Calculated properties

Task: estimate the DFT-LDA result for tetragonal In$_2$SbBi (P4mm) (+2.25% uniaxial strain along [100], other dimensions held).
Answer: near-Fermi-level density of states (DOS, window half-width ≈ 0.2 eV) 0.295 states/eV per atom and Fermi-surface average of v$_F$ 6.311 10⁵ m/s